Computed values

When a near-interfacial (V_O + 2 H) defect in the a-Al$_2$O$_3$/bixbyite In$_2$O$_3$(001) heterostructure (located in bixbyite-type In$_2$O$_3$ at a distance of 7.3 Å from interface 1) is calculated with DFT-r2SCAN (remark: one site in one model; one charge is only metastable; the passivant doesn't stay bonded at the defect; an unsure charge correction; the same calculation in HSE06 missed its lab check), the ε(+4/+3) − E$_{VBM}$ of bixbyite In$_2$O$_3$ is 1.71 eV.